Calculated properties

compound; space group; theory; Mn orbital moment for magnetization along the c axis [μ_B]; orbital moment of Mn for a-axis magnetisation [μ_B]
Sc₆MnIn₂; P6̄2m; r²SCAN+SOC; 0.011; 0.013